Calculated properties

[HSE] hexagonal lanthana, Fe_La defect (remark: less sure for a partly filled d or f shell; r2SCAN misplaces the host's 4f levels; the host's gap may be too narrow; this method missed its lab check): (1-/2-) thermodynamic transition level above the valence band edge = 4.40 eV, (1-/2-) thermodynamic transition level below the conduction band edge = 0.84 eV
[DD-r2SCAN] β-gallium(III) oxide (C2/m), Mg_Ga–Al_Ga pair, lowest-energy configuration for each charge state (remark: not checked against measurements): (1+/0) thermodynamic transition level above the valence band edge = 1.28 eV, ∂(ε(+1/0) − E_VBM)/∂P = -8 meV/GPa, d[EC − ε(+1/0)]/dP = 53 meV/GPa
[r2SCAN with HSE06 band edges] orthorhombic silicon carbodiimide nitride (Aea2), Nb_Si defect (remark: less sure for a partly filled d or f shell; the carriers may be the host's own; a charge may not be stable; the host's gap may be too narrow; this method missed its lab check): (1-/2-) thermodynamic transition level above the valence band edge = 4.94 eV, (1-/2-) thermodynamic transition level below the conduction band edge = 0.83 eV
[HSE06 + a hydrogenic model with r2SCAN's band mass] luzonite-type Ga3AlAs4, Na_i defect, atomically ordered alloy (remark: a lower state may be missing; this method missed its lab check): (1+/0) thermodynamic transition level above the valence band edge = 1.67 eV, donor ionization energy (1+/0) = 0.00 eV
[DD-r2SCAN] β-silicon nitride, Si_N–Al_Si pair, N site type: 3 × Si at mean 1.74 Å, spin polarization 1 μB at q = -1 and 0 μB at q = -2 (remark: one charge is never the lowest (negative U); the pair isn't bound at some charges): (1-/2-) thermodynamic transition level above the valence band edge = 4.09 eV, (1-/2-) thermodynamic transition level below the conduction band edge = 2.86 eV
[r2SCAN with HSE06 band edges + a polaron self-interaction correction] Zn2SnO4 (P4122), Ta on Zn's site, on the 4a site with 6 O neighbours at a mean 2.13 Å (remark: a lower state may be missing; spin-orbit coupling matters here, and is left out; less sure for a partly filled d or f shell; an unsure finite-size correction; the host's gap may be too narrow): (3+/2+) thermodynamic transition level above the valence band edge = 2.60 eV, (3+/2+) thermodynamic transition level below the conduction band edge = 0.67 eV
[DD-RSH-CAM] rhombohedral BTO (R3m), W_i defect (remark: a lower state may be missing; spin-orbit coupling matters here, and is left out; less sure for a partly filled d or f shell; the guest may have taken a host atom's site; this method missed its lab check): (3+/2+) thermodynamic transition level above the valence band edge = 3.57 eV, (3+/2+) thermodynamic transition level below the conduction band edge = 1.62 eV
[r²SCAN] C-type scandia, N_O–Mg_Sc pair, lowest-energy configuration for each charge state (remark: not checked against measurements): (2+/1+) thermodynamic transition level above the valence band edge = 1.39 eV, ∂(ε(+2/+1) − E_VBM)/∂P = -24 meV/GPa, d[EC − ε(+2/+1)]/dP = 32 meV/GPa
[rev-vdW-DF2] free-standing puckered SnSe ML with F at one Se site (remark: an unsure charge correction; such values missed their lab check): (1-/2-) thermodynamic transition level above the valence band edge = 1.53 eV, (1-/2-) thermodynamic transition level below the conduction band edge = -0.52 eV, ε(-1/-2) − E_vac = -3.00 eV
[HSE] rhombohedral PZT 50/50 (R3m), Re_Zr defect (remark: spin-orbit coupling matters here, and is left out; less sure for a partly filled d or f shell; a charge may not be stable; the host's gap is unsure): (1-/2-) thermodynamic transition level above the valence band edge = 3.43 eV, (1-/2-) thermodynamic transition level below the conduction band edge = 0.49 eV
[G0W0@r2SCAN + r2SCAN relaxation energies] rutile GeO2 (P42/mnm), As on O's site (remark: the host's gap may be too narrow; not converged with the cell's size; not checked against measurements): (1+/0) thermodynamic transition level above the valence band edge = 2.97 eV
[HSE] substitutional Zr on the Pt site in freestanding 1T-PtSe2 monolayer (remark: such values missed their lab check): (1+/0) thermodynamic transition level above the valence band edge = -0.12 eV, donor ionization energy (1+/0) = 2.10 eV, ε(+1/0) − E_vac = -6.25 eV, acceptor ionization energy (0/1-) = 2.09 eV, (0/1-) thermodynamic transition level below the conduction band edge = -0.11 eV, ε(0/-1) − E_vac = -4.04 eV
[r2SCAN with HSE06 band edges] cubic MgZn3Se4 (P-43m), C_Mg defect, atomically ordered alloy (remark: a charge may not be stable; the host's gap may be too narrow): (1+/0) thermodynamic transition level above the valence band edge = 1.38 eV, donor ionization energy (1+/0) = 1.26 eV, acceptor ionization energy (0/1-) = 1.49 eV, (0/1-) thermodynamic transition level below the conduction band edge = 1.15 eV, (1-/2-) thermodynamic transition level above the valence band edge = 2.35 eV, (1-/2-) thermodynamic transition level below the conduction band edge = 0.28 eV
[DD-r2SCAN] cubic indium phosphide (F-43m), Pd_In defect, lowest-energy configuration for each charge state (remark: the same atoms are lower as another defect; the spin is unsure): (1+/0) thermodynamic transition level above the valence band edge = 0.14 eV, ∂(ε(+1/0) − E_VBM)/∂P = 1 meV/GPa, d[EC − ε(+1/0)]/dP = 87 meV/GPa
[r²SCAN] InGaZnO4 (P2/m), Ga on Zn's site next to Zn on Ga's site, with its cations ordered, net spin 1 μB at charge +1 and 0 μB at charge 0, in a metastable form at charge 0 (remark: one charge would lose its carrier to a band; this method missed its lab check): (1+/0) thermodynamic transition level above the valence band edge = -0.07 eV, donor ionization energy (1+/0) = 1.87 eV
[HISS] HZO (Pc), Ag_Hf defect, spin magnetic moments of 1 and 0 μB in charge states 0 and -1, respectively (remark: this method missed its lab check): acceptor ionization energy (0/1-) = 1.59 eV, (0/1-) thermodynamic transition level below the conduction band edge = 4.90 eV
[HSE] monoclinic ZrO2 (P21/c), Pd on Zr's site, net spin 2 μB at charge +2 and 1 μB at charge +1, in a metastable form at charge +2 (remark: the same atoms are lower as another defect; the host itself traps this carrier about as well): (2+/1+) thermodynamic transition level above the valence band edge = 0.26 eV, (2+/1+) thermodynamic transition level below the conduction band edge = 5.03 eV
[DD-r2SCAN] ferroelectric orthorhombic hafnia, W_Hf defect, spin magnetic moments of 0 and 1 μB in charge states -4 and -5, respectively (remark: one charge is never the lowest (negative U); an unsure charge correction; the host itself traps this carrier about as well): (4-/5-) thermodynamic transition level above the valence band edge = 6.23 eV, (4-/5-) thermodynamic transition level below the conduction band edge = 0.64 eV
[r²SCAN] Rh interstitial in a-ZrO2, average of the lowest-energy sites of the cells (remark: not checked against measurements; a learned potential made the glass): (3+/2+) thermodynamic transition level above the valence band edge = 1.79 eV, (2+/1+) thermodynamic transition level above the valence band edge = 2.02 eV, (1+/0) thermodynamic transition level above the valence band edge = 2.84 eV, acceptor ionization energy (0/1-) = 2.86 eV
[HISS] wurtzite GaN (P63mc), O on N's site next to interstitial H, net spin 1 μB at charge +1 and 0 μB at charge 0, in a metastable form at charge +1 (remark: one charge is never the lowest (negative U); the pair isn't bound at some charges; this method missed its lab check): (1+/0) thermodynamic transition level above the valence band edge = 1.47 eV, donor ionization energy (1+/0) = 2.58 eV
[r²SCAN] extra Ag atom in OSG (SiCOH) with a CH3:Si ratio of 1:3, average of the lowest-energy sites of the cells (remark: not checked against measurements; the glass is a bond-switching model; inside a band): (2+/1+) thermodynamic transition level above the valence band edge = -0.66 eV
[HSE] rhombohedral Bi3SbTe6 (R-3m), Au_i defect, atomically ordered alloy (remark: a lower state may be missing; spin-orbit coupling matters here, and is left out; less sure for a partly filled d or f shell; a charge may not be stable; this method missed its lab check): (1+/1-) thermodynamic transition level above the valence band edge = 0.69 eV, (1+/1-) thermodynamic transition level below the conduction band edge = 0.03 eV
[r2SCAN with HSE06 band edges] ceria (cerium dioxide) (Fm-3m), Pt_i defect (remark: a lower state may be missing; spin-orbit coupling matters here, and is left out; less sure for a partly filled d or f shell; r2SCAN misplaces the host's 4f levels; an unsure finite-size correction; the host's gap may be too narrow): (6+/4+) thermodynamic transition level above the valence band edge = 0.43 eV, (6+/4+) thermodynamic transition level below the conduction band edge = 3.20 eV, (4+/2+) thermodynamic transition level above the valence band edge = 1.67 eV, (4+/2+) thermodynamic transition level below the conduction band edge = 1.96 eV
[r2SCAN with HSE06 band edges] cubic InAl3P4 (P-43m), Cu_Al defect, atomically ordered alloy (remark: not converged with the cell's size; less sure for a partly filled d or f shell; a charge may not be stable; the host's gap may be too narrow; this method missed its lab check): (1+/0) thermodynamic transition level above the valence band edge = 0.09 eV, donor ionization energy (1+/0) = 2.31 eV